Simulation summary

[ωB97X-D3(BJ)] entrance-channel complex of the gas-phase In(CH3)3 + H → In(CH2)(CH3)2 + H2 abstraction, in the doublet electronic state: entropy with respect to the infinitely separated reactants (298 K, 1 bar) = -82.4 J/(mol K), In···H separation in the additional bonding contact between the reactants = 1.74 Å, Mayer bond order for the additional inter-reactant In-H bond = 0.93, total Hirshfeld charge of the reactant 1 fragment = 0.17 e, total spin population on the atoms of the first reactant = 0.99
[RPBE ΔSCF on r2SCAN+rVV10 geometries] bare NiAl(110), F atom (bonded to Si; one of 2 alike) of intact adsorbed SiF2, coverage 1.08 per nm² (remark: its lab check passed, but had no case like this): Fermi-referenced F 1s XPS binding energy calibrated to a single measured peak = 685.44 eV
[RPBE on rescaled r2SCAN geometries (VASP)] Au [Fm-3m, cubic], yttrium replacing gold at the intrinsic stacking fault on the (111) plane (remark: not checked against measurements): segregation energy at the site closest to the fault plane (negative = bound) = -0.028 eV
[PBEsol] perovskite BaZrO3, (111) film at +2% biaxial strain, space group R-3c, pseudocubic axes a ≤ b ≤ c, single domain at 0 K and fixed strain (remark: not checked against measurements): large-signal out-of-plane permittivity over ±1 MV/cm = 61.9, induced polarization along the film normal at E = 1 MV/cm = 5.39 μC/cm², out-of-plane energy storage density at 1 MV/cm = 2.68 J/cm³